crystal & space group & case & measured & functional & remark & specific surface energy [J/m2] \\
\hline
Sc$_2$AlN$_3$ & P$\bar{3}$m1 & (10$\bar{1}$0)-oriented surface, 8.1 Å thick film & - & PET-OMat-S (machine-learned potential) & - & 2.8 \\
SnSiO4 & Cmmm & (010) surface, 12.9 Å film & - & PW91 & doubtful: it includes the strain energy of another functional's geometry & 1.1 \\
BaF$_6$Sn & R$\bar{3}$ & (11$\bar{2}$0) surface plane, 11.4 Å thin film & - & DFT-r2SCAN & doubtful: it includes the strain energy of another functional's geometry & 0.3 \\
ZrTiO$_4$ & P2/c & (001)-oriented surface, 12.7 Å thick film & - & DFT (LDA) & doubtful: it includes the strain energy of another functional's geometry & 1.3 \\
cubic double perovskite Ba$_2$CaMoO$_6$ & - & (110)-oriented surface, 11.8 Å thick film & - & PW91 & doubtful: it includes the strain energy of another functional's geometry & 0.9 \\
delafossite CuScO$_2$ & R$\bar{3}$m & (10$\bar{1}$0)-oriented surface, 5.5 Å thick film & - & MACE-MPA-0 (machine-learned potential) & - & 1.2 \\
rock-salt YN & Fm-3m & (110) surface, 10.3 Å film & - & DFT-r2SCAN & - & 2.3 \\
RuNiSi$_2$ & P4/mmm & (110)-oriented surface, 8.2 Å thick film & - & DFT-r2SCAN & doubtful: it includes the strain energy of another functional's geometry & 1.1 \\
FeB-type YNi & - & (010)-oriented surface, 4.1 Å thick film & - & DFT-PBE & doubtful: it includes the strain energy of another functional's geometry & 1.2 \\
PtPdTe$_4$ & P2$_1$/c & (001)-oriented surface, 9.9 Å thick film & - & DFT-r2SCAN & doubtful: it includes the strain energy of another functional's geometry & 0.3 \\
rocksalt PbSe & Fm$\bar{3}$m & (110)-oriented surface, 10.7 Å thick film & - & DFT (LDA) & - & 0.6 \\
B3 AlP & - & (110)-oriented surface, 3.9 Å thick film & - & DFT-r2SCAN & - & 0.8 \\
monoclinic Ga$_2$O$_3$ & - & (100)-oriented surface, 11.9 Å thick film & - & DFT (LDA) & doubtful: it includes the strain energy of another functional's geometry & 0.9 \\
GeSiC & C2/m & (010) surface, 5.1 Å film & - & DFT-r2SCAN & doubtful: it includes the strain energy of another functional's geometry & 1.3 \\
Ca$_4$P$_2$O & I4/mmm & (100)-oriented surface, 4.5 Å thick film & - & r2SCAN+rVV10 & - & 0.9 \\
HgLiTe & Pnma & (100) surface, 15.7 Å film & - & PET-OMAD-S (machine-learned potential) & doubtful: the cells may differ in a second way, such as a distortion that only some of them made, so their differences needn't come from the stated change & 0.3 \\
Li2MgPb & P63/mmc & (0001) surface, 4.3 Å film & - & DFT-PBE & doubtful: it includes the strain energy of another functional's geometry & 0.4 \\
rutile (TiO$_2$) & - & (100)-oriented surface, 13.8 Å thick film & TiO2 (rutile, P42/mnm): mean surface energy = 2.2 J/m² (surface enthalpy) & PBEsol+U & doubtful: it includes the strain energy of another functional's geometry & 1.0 \\
Pt3Au & C2/c & (001) surface, 4.6 Å film & - & DFT-PBEsol & - & 1.6 \\
theta-TaN & P-6m2 & (11-20) surface, 7.3 Å film & - & DFT-PBEsol & - & 3.4 \\
InAl$_2$N$_3$ & P3m1 & (11$\bar{2}$0)-oriented surface, 4.9 Å thick film & - & PBE+D3 & doubtful: it includes the strain energy of another functional's geometry & 2.0 \\
Pt3TeSSe4 & No. 8 & (010) face, film 7.6 angstroms in thickness & - & DFT-PBEsol & - & 1.0 \\
orthorhombic LaScO3 & Pnma & (100) surface, 11.5 Å film & - & SevenNet-l3i5 (machine-learned potential) & - & 1.0 \\
wurtzite BeSe & P63mc & (11-20) surface, 3.7 Å film & - & rSCAN & doubtful: it includes the strain energy of another functional's geometry & 0.4 \\
W$_3$Ge$_2$Si$_4$ & Fmm2 & (010)-oriented surface, 6.9 Å thick film & - & DFT-PBE & - & 1.8 \\
NaYBi & I4/mmm & (100)-oriented surface, 6.7 Å thick film & - & WC & doubtful: it includes the strain energy of another functional's geometry & 0.9 \\
tetragonal Fe$_2$As & - & (100)-oriented surface, 3.7 Å thick film & - & r2SCAN+rVV10 & doubtful: it includes the strain energy of another functional's geometry & 1.2 \\
CdZnO$_2$ & P3m1 & (11$\bar{2}$0)-oriented surface, 10.1 Å thick film & - & DFT-PBEsol & - & 0.7 \\
double perovskite MgLa$_2$TiO$_6$ & - & (010)-oriented surface, 11.1 Å thick film & - & DFT-PBE & doubtful: it includes the strain energy of another functional's geometry & 1.0 \\
CuAl3 & Pm-3m & (111) surface, 9.0 Å film & - & PET-OMAD-S (machine-learned potential) & - & 0.9 \\
Fe$_2$PtPd & Pmmm & (110)-oriented surface, 6.5 Å thick film & - & DFT-PBEsol & - & 2.0 \\
ZrNb2CN2 & Immm & (010) surface, 6.7 Å film & - & MACE-MPA-0 (machine-learned potential) & - & 1.4 \\